First-principles data

Crystal, Symmetry, System, Method, Result
monoclinic Ni1 Se4 W1, P2/c, -, DFT-PBEsol, average DOS within approximately ±0.4 eV of the Fermi level 0.626 states/eV per atom; Hill shear modulus 35.55 GPa; VRH Young's modulus 95.79 GPa; polycrystalline Poisson's ratio ν (Hill average) 0.347; longitudinal acoustic velocity (polycrystalline average) 4.258 km s⁻¹; transverse sound velocity vt of the polycrystalline aggregate 2.061 km s⁻¹
Ti2TaMoNb2C6, C2, -1% biaxial strain in the (001) plane, DFT (r2SCAN), average DOS within approximately ±0.4 eV of the Fermi level 0.320 states/eV per atom; E(ε) − E(0) 4.314 meV per atom; mean in-plane normal stress in the tension-positive convention -6.563 GPa